DFT results

Mg4InGaSb2N8 [Pm]
functional: r2SCAN meta-GGA
effective mass of electrons: 0.18 mₑ

Be3Cd3Se2Te4 [P3m1]
functional: AM05+U
effective mass of electrons: 0.14 mₑ

Pd₂SiGeS₈ [No. 2]
functional: SCAN+rVV10
remark: doubtful
effective mass of electrons: 0.47 mₑ

TiGeO₄ [No. 119], -1.2% equibiaxial strain in (001)
functional: DFT (PBEsol)
remark: doubtful
effective mass of electrons: 1.05 mₑ

Cs₃H₂F [No. 71]
functional: PBEsol+D3(BJ)
remark: doubtful
effective mass of electrons: 0.62 mₑ

Ca₃SbBr₃ [No. 221]
functional: MGGAC
effective mass of electrons: 0.44 mₑ

Sn3Mg3Se5Te [P3m1]
functional: HSE06 hybrid DFT
effective mass of electrons: 0.60 mₑ

cadmium mercury zinc sulfide (CdHg₂Zn₂S₅) [No. 160]
functional: mTASK
effective mass of electrons: 0.20 mₑ

magnesium cadmium mercury telluride (MgCdHg₂Te₄) [No. 111]
functional: r2SCAN meta-GGA
effective mass of electrons: 0.07 mₑ

titanium iridium phosphide (TiIrP) [No. 216]
functional: WC
effective mass of electrons: 0.55 mₑ

CuAl3N2S2 [P-4m2]
functional: mTASK
effective mass of electrons: 0.74 mₑ

LuTeH [No. 187]
functional: DFT-LDA
remark: doubtful
effective mass of electrons: 0.25 mₑ